formula; space group; system; method; electronic density of states near the Fermi level (within about 0.4 eV) [states/eV per atom]; largest single-site spin moment (m_max) [Bohr magnetons]; energy difference ΔE relative to the calculation started from ferromagnetic (FM) order [meV per Co atom]
Co3Pd2; R-3m; alternating spin-up and spin-down (11-20) planes; GGA-PBEsol; 1.909; 1.647; 264.8